Computed values

When the (0001) surface of BiRu2O6 (P-31m) (ending in 3 O over 2 Ru) is calculated with r2SCAN meta-GGA, the work function φ is 7.78 eV.
We ran r2SCAN meta-GGA on the (001) face of TiNiSi-type SnPtLa (Pnma) (PtSn termination above La) and found that its work function φ is 4.19 eV.
When the (0001) face of Cu2MgY (P63/mmc) (Cu termination above Mg) is calculated with r2SCAN meta-GGA, the work function φ is 3.68 eV.
We ran r2SCAN meta-GGA on the (102) face of CuTmAs2 (P4/nmm) (CuAs termination above Tm) and found that its work function φ is 4.07 eV.
When the (11-20) face of Ni16Zr3Y5As12 (P-62m) (2 Ni termination above 2 Y) is calculated with r2SCAN meta-GGA, the work function φ is 3.65 eV.
When the (110) face of ordered Ba0.5Sr0.5As3 (Cm) (As termination above 2 As, As and Sr) is calculated with r²SCAN+rVV10, the work function φ is 5.01 eV.
When the (001) face of ZnCoSr2N (P4/mmm) (Sr2N termination above CoZn) is calculated with r2SCAN meta-GGA, the work function φ is 2.51 eV.
When the (10-3) face of Rh2Sr13 (P-1) (Sr termination above Sr11Rh2) is calculated with r2SCAN meta-GGA, the work function φ is 2.58 eV.
When the (103) face of Au2LaSi2 (I4/mmm) (Au termination above Si) is calculated with r2SCAN meta-GGA, the work function φ is 4.15 eV.
We ran r2SCAN meta-GGA on the (10-12) face of CuLaSi (P63/mmc) (CuSi termination above 2 La) and found that its work function φ is 3.35 eV.
When the (001) face of AlPt7Ca2P3 (I-4m2) (a half layer of Ca termination above P) is calculated with r2SCAN meta-GGA, the work function φ is 2.51 eV.
We ran r2SCAN meta-GGA on the (10-14) face of Ti2CN (R-3m) (Ti2CN termination above Ti2CN) and found that its work function φ is 3.41 eV.
When the (011) face of AlFeMn2 (Imm2) (a half layer of Mn termination above Al) is calculated with r2SCAN meta-GGA, the work function φ is 3.84 eV.
When the (10-11) surface of Sc2Co3Ir (R-3m) (ending in half a plane of Co over Sc) is calculated with r2SCAN meta-GGA, the work function φ is 3.09 eV.
When the (011) surface of ZrTi (Amm2) (ending in Ti over Ti and Zr) is calculated with r2SCAN meta-GGA, the work function φ is 3.51 eV.
We ran r2SCAN meta-GGA on the (100) face of SnIn4Co2Zr4 (P2/m) (Sn termination above In) and found that its work function φ is 4.59 eV.